Calculated properties

Crystal & Symmetry & System & Functional & Remark & Result & observed \\
\hline
SrBaS$_{2}$O$_{6}$ & R$\bar{3}$ & - & r2SCAN & - & average high-frequency dielectric constant 2.771; isotropically averaged refractive index n(λ → ∞) 1.665; signed birefringence (n$_{ε}$ − n$_{ω}$) -0.075 & - \\
tetragonal TiPbO$_{3}$ & - & shear strain of +1.5% between the [001] and [100] directions & LDA & - & average high-frequency dielectric constant 6.564; isotropically averaged refractive index n(λ → ∞) 2.562 & unstrained TiPbO3 (P4mm): electronic permittivity 6.25; unstrained TiPbO3 (tetragonal, P4mm): refractive index 2.75 (at 589 nm) \\
SnF3 & Fm-3m & - & PBEsol & - & average high-frequency dielectric constant 2.668; isotropically averaged refractive index n(λ → ∞) 1.633; signed birefringence (n$_{ε}$ − n$_{ω}$) 0.000; min. optical phonon freq. at Γ (imag. as negative) -36.35 cm^-1 & - \\
BiSb5WO12 & P1 & - & r2SCAN & - & average high-frequency dielectric constant 4.960; isotropically averaged refractive index n(λ → ∞) 2.227 & - \\
AuCaSrP & F$\bar{4}$3m & - & N12 & doubtful & average high-frequency dielectric constant 27.43; isotropically averaged refractive index n(λ → ∞) 5.238 & - \\
Rb2RuO2Cl4 & I4/mmm & on the lattice of Cs2RuO2Cl4 & r2SCAN & - & average high-frequency dielectric constant 2.615; isotropically averaged refractive index n(λ → ∞) 1.617 & - \\
Rh2O3(II)-type Ga$_{2}$O$_{3}$ & - & under biaxial strain of +1% in the (100) plane & r2SCAN+D3(BJ)-ATM & - & average high-frequency dielectric constant 4.241; isotropically averaged refractive index n(λ → ∞) 2.059 & unstrained Ga2O3 (C2/m): electronic permittivity 3.72 (square of refractive index), refractive index 1.84 (single crystal, at 980 nm, lower of two values) \\
PbGe2S6 & Fdd2 & - & PBEsol & doubtful: the cell's symmetry or starting geometry may have kept it from a lower structure & average high-frequency dielectric constant 8.902 & - \\
Lu2Sc2N2O3 & Cm & - & PBEsol & - & average high-frequency dielectric constant 5.838; isotropically averaged refractive index n(λ → ∞) 2.416 & - \\
PbCd4TeSe4 & Cm & - & PBEsol & - & average high-frequency dielectric constant 7.960; isotropically averaged refractive index n(λ → ∞) 2.821 & - \\
BaCaScTaO6 & F-43m & - & r2SCAN & - & average high-frequency dielectric constant 4.433; isotropically averaged refractive index n(λ → ∞) 2.105; signed birefringence (n$_{ε}$ − n$_{ω}$) 0.000 & - \\
scheelite-type VYO$_{4}$ & - & - & PBEsol & - & average high-frequency dielectric constant 5.101; isotropically averaged refractive index n(λ → ∞) 2.259; signed birefringence (n$_{ε}$ − n$_{ω}$) -0.101 & VYO4 (I41/amd): size of the birefringence 0.2225 (single crystal, at 633 nm, 298 K); VYO4 (tetragonal, I41/amd): refractive index 2.1 (single crystal, average index) \\
Ag$_{2}$MgSiSe$_{4}$ & I$\bar{4}$ & - & PBEsol & doubtful & average high-frequency dielectric constant 7.529; isotropically averaged refractive index n(λ → ∞) 2.744 & - \\
HgLi$_{2}$SiSe$_{4}$ & I$\bar{4}$2m & - & r2SCAN+D3(BJ)-ATM & - & average high-frequency dielectric constant 6.149; isotropically averaged refractive index n(λ → ∞) 2.480 & - \\
AlGaInPAs$_{2}$ & Cm & - & r2SCAN & - & average high-frequency dielectric constant 9.794; isotropically averaged refractive index n(λ → ∞) 3.130 & - \\
Cd2HgSSe2 & Cmc21 & - & r2SCAN & doubtful & average high-frequency dielectric constant 7.346; isotropically averaged refractive index n(λ → ∞) 2.710 & - \\